A Ga atom (bonded to 4 O at 1.82 to 1.86 Å) (the 2nd highest in coupling of 3 such) in amorphous In-Ga-Zn oxide (In:Ga:Zn = 1:3:2) (defect-free, quenched sample 8) was studied in LAK on r2SCAN geometries (remark: such values missed their lab check; a learned potential made the glass; the sign means little, as η is near 1), where its gallium-71 quadrupolar coupling C_Q equals 13.4 MHz.
Within r2SCAN ΔSCF on r2SCAN+rVV10 geometries, a Si atom (in SiH3; bonded to 3 H, and to Al of the surface) of the adsorbed product of the step SiH3(NiPr2) → SiH3* + NiPr2* on bare (111)-oriented aluminum surface (coverage 0.91 per nm²) (remark: its lab check passed, but had no case like this; the product may have lower forms) is found to have a Si 2p3/2 binding energy (referenced to the Fermi level, calibrated to one measured line) of 99.37 eV.
Within rev-vdW-DF2, the band of the symmetric C-H stretch of CH2 bonded to C and N (the lower in wavenumber of 2 such; one mode per cell) at the reacting site after the step Hf(NEtMe)4 → Hf(NEtMe)3* + NEtMe* on clean germanium (100) surface with p(2×2) dimer buckling (1.3 nm² cell) (remark: the product may have lower forms) is found to have a mean bond distance of the stretching bonds of 1.113 Å.
Within LAK on r2SCAN geometries, a Ga atom (bonded to 4 O; 2.73 Å from the defect) at interstitial H (charge -1; as a hydroxyl; nearest metals Ga at 2.4 Å, Ga at 2.6 Å, In at 2.6 Å, Ga at 2.7 Å and In at 3.0 Å) in amorphous indium gallium oxide with an atomic In:Ga ratio of 1:2 (remark: such values missed their lab check; a learned potential made the glass; metals trap two of the electrons, and in HSE06 such forms are almost never as stable as charge +1) is found to have a gallium-71 quadrupolar coupling C_Q of 12.0 MHz.
Within DFT-r2SCAN, an O atom (bonded to 3 In and 1 Ga; to 2 In and 1 Ga without the defect; 3.87 Å from the defect) at an O vacancy holding one H (charge -1; as H on metal; the missing O was bonded to 1 In, 1 Ga and 1 Zn; nearest metals Zn at 1.7 Å, In at 1.9 Å, Ga at 2.3 Å, Ga at 2.6 Å and Ga at 3.1 Å) in a-InGaZnO4 (remark: such values missed their lab check; a learned potential made the glass; it may ionize in a larger cell; metals trap two of the electrons, and in HSE06 such forms are almost never as stable as charge +1) is found to have a ¹⁷O C_Q of 2.11 MHz and an EFG asymmetry parameter η of 0.18.
zirconium interfacial diffusion at the coincidence-lattice interface of Cu(111) against Al-terminated Al2O3(0001) in its α phase (matched at 13:4 surface cells, rotated by 13.9°, Al2O3 strained by -4.2% and -4.2%) was studied in DFT-r2SCAN (remark: this method missed its lab check; an idealized interface; metastable, as the host can rebuild around the defect; the cell's two interfaces act on each other across the thin layer), where its energy change on segregation from the lowest-energy site in bulk Cu (negative if energetically favourable) equals -2.94 eV.
Within ωB97M-V//r2SCAN+rVV10, CH4 adsorbed on hydroxylated monoclinic ZrO2(-111), with 2.3 terminal OH, 2.3 bridging OH and 2.3 H2O per nm² (coverage 0.75 per nm², intact) (remark: not checked against measurements) is found to have an adsorption energy E_ads (negative = exothermic) of -0.25 eV.
An In atom (bonded to 5 O at 2.13 to 2.30 Å) in amorphous In-Ga-Zn oxide (In:Ga:Zn = 10:1:1) (defect-free, quenched sample 6) was studied in r2SCAN with semicore states (remark: such values missed their lab check, which had only other elements; a learned potential made the glass), where its C_Q(¹¹⁵In) equals 219 MHz.